{"formula": "TaN", "sg": "P-6m2", "case": "dissolved Ru, rich limits set by the pure elements or spontaneous vacancies, ignoring other compounds", "xc": "r2SCAN", "remark": "this method missed its lab check", "equilibrium activation energy for diffusion by the Ta vacancy mechanism, relative to its most stable site (Ta-rich limit) [eV]": 6.01, "activation energy for Ta-vacancy-mediated diffusion at equilibrium under N-rich conditions, referenced to the most stable site [eV]": 3.35}
{"formula": "TaC", "sg": "Fm-3m", "case": "dissolved Ni, rich limits set by the pure elements or spontaneous vacancies, ignoring other compounds", "xc": "r2SCAN", "remark": "this method missed its lab check; this route is in doubt", "equilibrium activation energy for diffusion by the Ta vacancy mechanism, relative to its most stable site (Ta-rich limit) [eV]": 7.30, "activation energy for Ta-vacancy-mediated diffusion at equilibrium under C-rich conditions, referenced to the most stable site [eV]": 5.87}
{"formula": "tantalum disilicide", "sg": "P6₂22, #180", "case": "manganese impurity atoms dissolved, chemical-potential range limited by precipitation of the pure elements or by vacancies forming spontaneously, without other compounds as competing phases", "xc": "PBEsol on r2SCAN geometries", "remark": "the same calculation in r2SCAN missed its lab check; this route is in doubt", "equilibrium activation energy for diffusion by the Ta vacancy mechanism, relative to its most stable site (Ta-rich limit) [eV]": 9.54, "activation energy for Ta-vacancy-mediated diffusion at equilibrium under Si-rich conditions, referenced to the most stable site [eV]": 7.06}
{"formula": "Ta2C", "sg": "P-3m1", "case": "dissolved Cu, rich limits set by the pure elements or spontaneous vacancies, ignoring other compounds", "xc": "r2SCAN", "remark": "this method missed its lab check", "equilibrium activation energy for diffusion by the Ta vacancy mechanism, relative to its most stable site (Ta-rich limit) [eV]": 7.97, "activation energy for Ta-vacancy-mediated diffusion at equilibrium under C-rich conditions, referenced to the most stable site [eV]": 6.87}
{"formula": "ditantalum nitride", "sg": "P3̄1m, #162", "case": "gold impurity atoms dissolved, chemical-potential range limited by precipitation of the pure elements or by vacancies forming spontaneously, without other compounds as competing phases", "xc": "PBEsol on r2SCAN geometries", "remark": "the same calculation in r2SCAN missed its lab check", "equilibrium activation energy for diffusion by the Ta vacancy mechanism, relative to its most stable site (Ta-rich limit) [eV]": 6.19, "activation energy for Ta-vacancy-mediated diffusion at equilibrium under N-rich conditions, referenced to the most stable site [eV]": 4.60}
{"formula": "Ta₄N₃", "sg": "I4/mmm, #139", "case": "ruthenium impurity atoms dissolved, ordered alloy, X-rich limits defined by the elements or vacancy instability, phase diagram restricted to this compound and its elements", "xc": "RPBE on r2SCAN geometries", "remark": "the same calculation in r2SCAN missed its lab check", "equilibrium activation energy for diffusion by the Ta vacancy mechanism, relative to its most stable site (Ta-rich limit) [eV]": 3.42, "activation energy for Ta-vacancy-mediated diffusion at equilibrium under N-rich conditions, referenced to the most stable site [eV]": 3.33}